First-principles data

Calculations on the reaction Al(hfac)2* + F* → Al vacancy + AlF(hfac)2(g) at a top Al atom (originally bonded to 5 F) on five-coordinate site of α-AlF3(01-12) (surface area of 1.92 nm² per cell) with RPBE//r²SCAN+rVV10 (remark: not checked against measurements; a state may be metastable) yield a desorption energy of the volatile etch product of -0.64 eV.

Calculations on the reaction Al(acac)3* → Al vacancy + Al(acac)3(g) at a top Al atom (originally bonded to 3 F and 3 O) on (0001) surface of fluorinated α-Al2O3, 10.2 F atoms/nm² (on a reconstructed surface, cell area 1.37 nm²) with rev-vdW-DF2//r²SCAN+rVV10 (remark: not checked against measurements; a state may be metastable; crowded by its periodic images; the starting site has a lower form; the surface has many rebuilt forms, and lower ones may exist) yield a desorption energy of the volatile etch product of 4.72 eV.

With ωB97M-V//r²SCAN+rVV10, we obtain for the reaction Hf(CH3CN)* + 4 Cl* → Hf vacancy + HfCl4(CH3CN)(g) at a top Hf atom (originally bonded to 4 O and 3 Cl) on chlorinated monoclinic HfO2(-111), with 9.2 Cl per nm² (1.31 nm² cell) (remark: not checked against measurements; includes the strain of a crowded layer; may include a rearrangement of the surface) a desorption energy of the volatile etch product of 2.20 eV.